Compound & Symmetry & Method & Result \\
\hline
L12 PtCu₃ & - & DFT-r2SCAN & mean on site force constant (Pt) 187 N/m; mean on site force constant (Cu) 117 N/m \\
titanium tin oxide (TiSn₂O₄) & P4₂/mbc, #135 & DFT-r2SCAN & mean on site force constant (Ti) 287 N/m; mean on site force constant (Sn) 175 N/m; mean on site force constant (O) 173 N/m \\
magnesium iron oxide (Mg₃FeO₄) & P2₁/m, #11 & r²SCAN+U & mean on site force constant (Mg) 186 N/m; mean on site force constant (Fe) 167 N/m; mean on site force constant (O) 184 N/m \\
SrNi(CN)₄·5H₂O & C2/m, #12 & r²SCAN+rVV10 & mean on site force constant (Sr) 118 N/m; mean on site force constant (Ni) 415 N/m; mean on site force constant (C) 729 N/m; mean on site force constant (O) 569 N/m; mean on site force constant (N) 633 N/m; mean on site force constant (H) 275 N/m \\
CaSO4 & P6422 & DFT-r2SCAN & mean on site force constant (Ca) 114 N/m; mean on site force constant (S) 1270 N/m; mean on site force constant (O) 370 N/m \\
Cu2Te2O5Br2 & P-4 & DFT-r2SCAN & mean on site force constant (Cu) 186 N/m; mean on site force constant (Te) 394 N/m; mean on site force constant (Br) 59 N/m; mean on site force constant (O) 208 N/m \\
Th2N2S & P-3m1 & DFT-r2SCAN & mean on site force constant (Th) 257 N/m; mean on site force constant (N) 170 N/m; mean on site force constant (S) 89 N/m \\
scandium(III) selenide (Sc₂Se₃) & Immm, #71 & DFT-r2SCAN & mean on site force constant (Sc) 112 N/m; mean on site force constant (Se) 104 N/m \\